{"compound": "Si(111), with one H on each top Si atom", "system": "etch step (*Si)3Si(OH) + H2O(g) → (*Si)2Si(OH)2 + *SiH (H2O breaking the Si-Si back bond), 1.15 nm² cell", "method": "r2SCAN+rVV10", "remark": "this method missed its lab check on barriers", "activation energy from the adsorbed state [eV]": 1.95, "saddle-point energy relative to the separated-reactant asymptote [eV]": 1.49, "reverse activation barrier [eV]": 1.69}